Calculated properties

Zn2Na2O3 in P4_32_12 by r²SCAN → one-dimensional rms displacement of Na atoms at 298 K 0.117 Å, one-dimensional rms displacement of Zn atoms at 298 K 0.089 Å, one-dimensional rms displacement of O atoms at 298 K 0.099 Å
Ni2LiP3O10 in P2_1/m by r2SCAN+U (remark: without LO-TO splitting) → highest-frequency Γ mode without LO–TO splitting 1250 1/cm
Al10MgO16 in R3m, T = 600 K by r²SCAN → wavenumber below which vibrational modes carry 50% of the heat current 124 1/cm, wavenumber below which vibrational modes carry 90% of the heat current 234 1/cm
GaMgAgSe3 in Cm, conduction-band electrons by HSE06 + SOC → absolute Seebeck coefficient S(T = 900 K) at doping level N = 1e+18 cm⁻³ -415 uV/K, absolute Seebeck coefficient S(T = 900 K) at doping level N = 1e+19 cm⁻³ -226 uV/K, absolute Seebeck coefficient S(T = 900 K) at doping level N = 1e+20 cm⁻³ -97 uV/K